## orthorhombic GaInAs$_{2}$ in Pmc2$_{1}$, (110) surface plane, 7.2 Å film
optB88-vdW results
ionization potential: 5.09 eV

## hexagonal Ca$_{3}$AuIn$_{3}$SiGe in P$\bar{6}$
r²SCAN results
mean atomic volume: 23.3 A^3/atom

## tetragonal Ba$_{4}$Na$_{4}$SeS$_{3}$F$_{4}$ in I4mm
PET-MAD-S 1.6 (machine-learned potential) results
E$_{form}$: -2.67 eV atom⁻¹

## CrTi3TaC5 in R3m, Hf substituting for Ti (site 3 of 3), 1 in 12
r²SCAN results
a-axis lattice constant: 3.093 Å
lattice parameter c: 37.15 Å
⟨d⟩ from the doped site to its 6 NNs: 2.233 Å
change in cell volume per atom: 1.221 %

## monoclinic Ge$_{8}$Si$_{5}$C$_{3}$ in Cm
GGA-PBEsol results
electronic DOS in a window of about ±0.4 eV centered on the Fermi energy: 0.154 states/eV per atom

## tetragonal FeCo$_{5}$Al$_{4}$ in P4/mmm
r²SCAN results
softest optical mode frequency at q = 0 (negative if unstable): 106.1 cm-1

## cubic NiTl$_{2}$OsO$_{6}$ in Fm$\bar{3}$m
SOGGA results
remark: not the ground state; doubtful: the moment doesn't fit the electron count, so bands are partly filled on this k-mesh
maximum atom-resolved spin moment: 1.590 μ_B

## Rb2ReCl6 in Fm-3m, (111) surface, 23.0 Å film
r²SCAN results
remark: not the ground state
ionization potential: 5.79 eV